Calculated properties

* NiAl (CsCl prototype), Σ3 (111)[1-10] symmetric tilt grain boundary, Ag on Ni site, one solute atom per 0.57 nm²: RPBE (remark: not checked against measurements) ΔE_seg for the lowest-energy segregation site, bulk NiAl substitutional reference (negative = attractive) -0.27 eV